Relaxed structures from a DFT study of Ga on Al's site next to N on O's site in Al2O3 (R-3c)

They can include metastable forms, forms that only their symmetry keeps from distorting, and reference structures, such as a clean host or a free molecule. Many lattices were held, and may come from another functional. Learned potentials proposed many of the starting structures, and made any amorphous part.

A supercell with the defect (31 Al, 1 Ga, 1 N and 47 O atoms, charge +2, net moment 1 μB), relaxed in r2SCAN:
80
Lattice="4.7596 8.2438 0 9.5191 0 0 4.7596 -2.7479 -8.6642" pbc="T T T"
Al 9.539 -0.028 -8.422
Al 14.287 0.013 -8.411
Al 11.927 4.141 -8.367
Al 16.529 4.127 -8.329
O 8.081 2.8 -7.68
O 5.683 -1.362 -7.583
O 10.454 -1.398 -7.565
O 7.886 -0.102 -7.571
O 12.63 -0.123 -7.569
O 10.248 1.466 -7.565
O 15.011 1.507 -7.597
O 12.819 2.738 -7.574
O 10.236 4.015 -7.626
O 12.626 5.625 -7.56
O 17.402 5.575 -7.621
O 14.953 4.016 -7.55
Al 7.132 1.398 -6.776
Al 11.907 1.368 -6.738
Al 9.518 5.509 -6.748
Al 14.253 5.504 -6.722
Al 7.1 -1.375 -6.259
Al 9.525 2.804 -6.279
Al 11.899 -1.392 -6.247
Al 14.253 2.734 -6.247
O 8.531 1.492 -5.481
O 4.024 -1.492 -5.425
O 8.752 -1.544 -5.393
O 6.415 0.124 -5.416
O 11.198 0.075 -5.374
O 13.348 1.359 -5.408
O 11.15 2.613 -5.423
O 6.389 2.655 -5.434
O 13.507 4.203 -5.42
O 8.766 4.251 -5.435
O 10.949 5.483 -5.436
O 15.701 5.514 -5.366
Ga 9.437 0.075 -4.737
Al 4.756 -0.012 -4.582
Al 7.128 4.127 -4.572
Al 11.841 4.098 -4.581
Al 7.103 1.409 -4.107
Al 11.928 1.367 -4.081
Al 14.193 5.343 -4.119
Al 9.494 5.498 -4.112
O 8.086 0.033 -3.256
O 7.873 2.866 -3.255
O 5.681 4.067 -3.251
O 10.416 4.132 -3.262
O 12.553 5.337 -3.289
O 10.235 6.983 -3.263
O 3.292 -0.02 -3.233
O 5.489 1.243 -3.236
O 10.28 1.277 -3.239
O 12.622 2.848 -3.24
O 7.842 5.401 -3.243
N 14.74 6.647 -2.776
Al 11.881 6.858 -2.504
Al 4.755 2.724 -2.395
Al 9.52 2.815 -2.412
Al 7.254 6.869 -2.294
Al 4.809 0.006 -1.923
Al 9.64 0.228 -1.909
Al 7.148 4.09 -1.933
Al 11.915 4.117 -1.928
O 13.82 6.726 -1.621
O 6.536 -0.159 -1.093
O 1.708 -0.084 -1.057
O 4.068 1.472 -1.066
O 8.8 1.524 -1.061
O 6.234 2.731 -1.071
O 10.988 2.759 -1.081
O 4.058 4 -1.093
O 8.806 4.018 -1.091
O 11.248 5.651 -1.08
O 8.655 6.886 -1.053
O 6.494 5.576 -1.042
Al 2.414 1.403 -0.221
Al 7.159 1.38 -0.227
Al 4.847 5.408 -0.218
Al 9.523 5.48 -0.243

A supercell with the defect (31 Al, 1 Ga, 1 N and 47 O atoms, charge +2, net moment 1 μB), relaxed in HSE06:
80
Lattice="4.7596 8.2438 0 9.5191 0 0 4.7596 -2.7479 -8.6642" pbc="T T T"
Al 9.539 -0.031 -8.421
Al 14.288 0.013 -8.409
Al 11.928 4.136 -8.364
Al 16.529 4.126 -8.327
O 8.083 2.8 -7.681
O 5.683 -1.363 -7.583
O 10.454 -1.399 -7.565
O 7.886 -0.103 -7.571
O 12.63 -0.124 -7.567
O 10.248 1.463 -7.561
O 15.012 1.507 -7.597
O 12.822 2.737 -7.569
O 10.236 4.013 -7.626
O 12.625 5.623 -7.561
O 17.401 5.575 -7.621
O 14.953 4.015 -7.55
Al 7.133 1.398 -6.776
Al 11.908 1.367 -6.737
Al 9.517 5.509 -6.749
Al 14.252 5.503 -6.724
Al 7.099 -1.376 -6.259
Al 9.524 2.805 -6.277
Al 11.897 -1.392 -6.245
Al 14.253 2.733 -6.244
O 8.531 1.49 -5.481
O 4.022 -1.492 -5.425
O 8.753 -1.541 -5.394
O 6.415 0.123 -5.415
O 11.192 0.075 -5.372
O 13.346 1.358 -5.406
O 11.149 2.613 -5.422
O 6.389 2.654 -5.433
O 13.506 4.203 -5.42
O 8.765 4.251 -5.434
O 10.947 5.483 -5.436
O 15.7 5.512 -5.368
Ga 9.433 0.076 -4.748
Al 4.755 -0.013 -4.583
Al 7.127 4.126 -4.571
Al 11.839 4.098 -4.582
Al 7.102 1.409 -4.103
Al 11.928 1.367 -4.077
Al 14.192 5.341 -4.12
Al 9.491 5.498 -4.111
O 8.09 0.033 -3.26
O 7.873 2.867 -3.253
O 5.681 4.067 -3.251
O 10.416 4.134 -3.262
O 12.551 5.338 -3.29
O 10.232 6.984 -3.264
O 3.291 -0.021 -3.231
O 5.488 1.242 -3.235
O 10.279 1.278 -3.239
O 12.622 2.85 -3.24
O 7.842 5.401 -3.242
N 14.732 6.639 -2.77
Al 11.877 6.861 -2.512
Al 4.756 2.725 -2.397
Al 9.52 2.82 -2.413
Al 7.255 6.867 -2.292
Al 4.809 0.006 -1.922
Al 9.645 0.239 -1.908
Al 7.149 4.092 -1.929
Al 11.917 4.118 -1.926
O 13.843 6.725 -1.647
O 6.538 -0.16 -1.094
O 1.708 -0.084 -1.059
O 4.068 1.473 -1.066
O 8.799 1.526 -1.059
O 6.234 2.73 -1.07
O 10.988 2.759 -1.081
O 4.06 4.002 -1.092
O 8.809 4.018 -1.09
O 11.251 5.653 -1.081
O 8.656 6.886 -1.052
O 6.5 5.574 -1.035
Al 2.414 1.402 -0.222
Al 7.158 1.38 -0.226
Al 4.857 5.401 -0.214
Al 9.524 5.48 -0.243

A supercell with the defect (31 Al, 1 Ga, 1 N and 47 O atoms, charge +2, net moment 1 μB), relaxed in PBEsol:
80
Lattice="4.7596 8.2438 0 9.5191 0 0 4.7596 -2.7479 -8.6642" pbc="T T T"
Al 9.537 -0.029 -8.419
Al 14.286 0.014 -8.409
Al 11.927 4.144 -8.367
Al 16.532 4.127 -8.327
O 8.083 2.797 -7.675
O 5.684 -1.361 -7.583
O 10.455 -1.398 -7.566
O 7.885 -0.103 -7.569
O 12.628 -0.124 -7.568
O 10.246 1.466 -7.561
O 15.01 1.509 -7.597
O 12.818 2.738 -7.576
O 10.234 4.014 -7.627
O 14.95 4.015 -7.552
O 12.625 5.629 -7.56
O 17.403 5.578 -7.621
Al 7.132 1.398 -6.777
Al 11.907 1.368 -6.74
Al 9.52 5.509 -6.75
Al 14.253 5.504 -6.724
Al 7.101 -1.373 -6.256
Al 9.527 2.802 -6.274
Al 11.901 -1.392 -6.247
Al 14.254 2.735 -6.246
O 8.534 1.486 -5.473
O 4.026 -1.493 -5.425
O 8.753 -1.54 -5.39
O 6.417 0.126 -5.413
O 11.199 0.074 -5.37
O 13.348 1.358 -5.409
O 11.154 2.611 -5.423
O 6.393 2.654 -5.436
O 13.509 4.207 -5.423
O 8.768 4.251 -5.435
O 10.949 5.483 -5.436
O 15.702 5.515 -5.368
Ga 9.444 0.068 -4.734
Al 4.756 -0.012 -4.583
Al 7.129 4.127 -4.576
Al 11.845 4.1 -4.585
Al 7.106 1.408 -4.105
Al 11.929 1.369 -4.08
Al 14.199 5.355 -4.114
Al 9.494 5.499 -4.108
O 7.872 2.867 -3.255
O 5.683 4.066 -3.253
O 10.419 4.133 -3.261
O 12.553 5.338 -3.291
O 10.234 6.984 -3.261
O 3.293 -0.019 -3.233
O 8.091 0.037 -3.245
O 5.49 1.242 -3.236
O 10.28 1.28 -3.243
O 12.623 2.852 -3.242
O 7.839 5.4 -3.244
N 14.745 6.645 -2.772
Al 11.884 6.857 -2.504
Al 4.754 2.723 -2.397
Al 9.52 2.814 -2.413
Al 7.235 6.872 -2.304
Al 4.806 0.002 -1.92
Al 9.635 0.225 -1.914
Al 7.148 4.089 -1.934
Al 11.914 4.117 -1.928
O 13.822 6.713 -1.628
O 6.537 -0.16 -1.094
O 1.704 -0.086 -1.055
O 4.066 1.472 -1.066
O 8.797 1.527 -1.062
O 6.23 2.731 -1.072
O 10.985 2.758 -1.081
O 4.056 3.998 -1.091
O 8.806 4.018 -1.091
O 11.251 5.652 -1.079
O 8.648 6.886 -1.053
O 6.494 5.572 -1.036
Al 2.411 1.403 -0.224
Al 7.156 1.381 -0.229
Al 4.842 5.409 -0.218
Al 9.523 5.482 -0.247

A supercell with the defect (31 Al, 1 Ga, 1 N and 47 O atoms, charge +2, net moment 1 μB), relaxed in RPBE:
80
Lattice="4.7596 8.2438 0 9.5191 0 0 4.7596 -2.7479 -8.6642" pbc="T T T"
Al 9.538 -0.028 -8.419
Al 14.286 0.014 -8.409
Al 11.928 4.144 -8.367
Al 16.533 4.128 -8.331
O 8.079 2.798 -7.679
O 5.68 -1.36 -7.583
O 10.452 -1.398 -7.565
O 7.888 -0.099 -7.568
O 12.631 -0.121 -7.57
O 10.248 1.462 -7.561
O 15.013 1.506 -7.598
O 12.814 2.738 -7.577
O 10.236 4.018 -7.629
O 14.953 4.019 -7.552
O 12.627 5.625 -7.561
O 17.407 5.573 -7.625
Al 7.133 1.399 -6.778
Al 9.521 5.509 -6.751
Al 11.908 1.367 -6.74
Al 14.253 5.503 -6.724
Al 7.1 -1.373 -6.257
Al 9.527 2.804 -6.276
Al 11.903 -1.394 -6.249
Al 14.254 2.734 -6.247
O 8.535 1.492 -5.474
O 4.025 -1.489 -5.426
O 8.747 -1.545 -5.389
O 6.416 0.122 -5.413
O 11.206 0.07 -5.37
O 13.353 1.359 -5.409
O 11.151 2.614 -5.423
O 6.39 2.659 -5.436
O 8.764 4.249 -5.436
O 13.507 4.201 -5.422
O 10.952 5.482 -5.438
O 15.705 5.518 -5.366
Ga 9.446 0.066 -4.735
Al 4.757 -0.012 -4.583
Al 7.129 4.128 -4.577
Al 11.844 4.099 -4.585
Al 7.105 1.409 -4.105
Al 11.931 1.369 -4.079
Al 14.197 5.352 -4.114
Al 9.493 5.499 -4.109
O 7.875 2.864 -3.255
O 5.679 4.066 -3.253
O 10.414 4.133 -3.261
O 12.552 5.341 -3.291
O 10.236 6.98 -3.262
O 3.288 -0.02 -3.233
O 8.082 0.039 -3.241
O 5.491 1.245 -3.236
O 10.284 1.283 -3.238
O 12.625 2.848 -3.241
O 7.84 5.405 -3.245
N 14.749 6.651 -2.78
Al 11.883 6.858 -2.503
Al 4.753 2.723 -2.396
Al 9.52 2.813 -2.413
Al 7.238 6.873 -2.303
Al 4.807 0.002 -1.92
Al 9.634 0.224 -1.912
Al 7.148 4.088 -1.935
Al 11.914 4.117 -1.928
O 13.813 6.719 -1.613
O 6.533 -0.156 -1.094
O 1.703 -0.083 -1.055
O 4.065 1.468 -1.065
O 8.795 1.523 -1.062
O 6.234 2.731 -1.072
O 10.99 2.759 -1.08
O 4.053 4.002 -1.091
O 8.804 4.021 -1.092
O 11.247 5.649 -1.08
O 8.653 6.886 -1.054
O 6.492 5.568 -1.037
Al 2.411 1.403 -0.224
Al 7.156 1.381 -0.23
Al 4.84 5.41 -0.218
Al 9.525 5.482 -0.248
